Calculated properties

formula  system  functional  remark  electron-impact ionisation rate coefficient for Maxwellian electrons at kT = 2 eV [m³/s]  electron-impact ionisation rate coefficient for Maxwellian electrons at kT = 3 eV [m³/s]  electron-impact ionisation rate coefficient for Maxwellian electrons at kT = 5 eV [m³/s]  electron-impact ionisation rate coefficient for Maxwellian electrons at kT = 10 eV [m³/s]
gaseous VCl3(NHtBu)  name: (tert-butylamido)trichlorovanadium  binary-encounter-Bethe (BEB) theory on G0W0 levels//ωB97X-D3(BJ)  not checked against measurements  5e-16  4.7e-15  3.4e-14  1.9e-13
gaseous Co(CO)(NO)  name: carbonyl(nitrosyl)cobalt  binary-encounter-Bethe (BEB) theory on G0W0 levels//ωB97X-D3(BJ)  not checked against measurements; spin-contaminated  4.2e-16  2.6e-15  1.4e-14  6.6e-14